Simulation summary

Calculations on the gas-phase DI channel e⁻ + WF5(NiPr2) → 2e⁻ + WF4(NiPr2)⁺ + F with r²SCAN-D4//ωB97X-D3(BJ) (remark: not checked against measurements) yield a thermochemical threshold energy at 0 K of 11.77 eV.